compound; symmetry; system; functional; remark; result; expt.
PtCoGeSi; Pmc2₁; -; DFT-PBE; -; volume per atom 14.3 Å³/atom; -
SnGe; Pmma; -; PBE+D3; doubtful; electronic DOS in a window of about ±0.2 eV centered on the Fermi energy 0.105 states/eV per atom; -
ordered Mg₀.₂Cd₀.₄Zn₀.₄Te; R3m; -; PBE+D3(BJ); "doubtful; without LO-TO splitting"; highest Γ-point phonon frequency 262 1/cm; -
TaNb3; Fm-3m; -2% biaxial strain in the (001) plane; DFT-PBEsol; -; "density ρ 11.09 g/cm3; mean NN distance 2.818 Å; minimum distance from Nb to its nearest neighbors 2.818 Å; longest Nb–X distance (X = first-shell neighbor) 2.818 Å; strain perpendicular to the (001) plane 2.225 %"; -
SrZnAsF; P4/nmm; on the lattice of SrZnPF; PBE+D4; -; hole effective mass (harmonic mean over directions) 0.351 m₀; -
Ga3PAsSb; Imm2; +1% biaxial strain in the (001) plane, other dimensions held; DFT-PBEsol; -; "E(ε) − E(0) 1.949 meV/atom; mean biaxial stress (tension positive) 1.452 GPa"; -
CdS; P6₃mc; -; DFT-r2SCAN; -; calculated direct gap Eg,dir 1.563 eV; CdS (sphalerite, F-43m): band gap 2.42 eV (298 K)
NiPd₃Ge₄; Pm; +2.4% biaxial strain in the (001) plane; DFT-PBEsol; -; volume per atom 15.5 Å³/atom; -